Calculated properties

| Compound | Case | Method | Length of the shortest adsorbate-to-surface N-W bond [Å] |
|---|---|---|---|
| pyridine adsorbed on W(110), with half a layer of O in threefold hollows (2×1) | associative (non-dissociative) adsorption at 0.88 nm⁻² | rev-vdW-DF2 | 2.30 |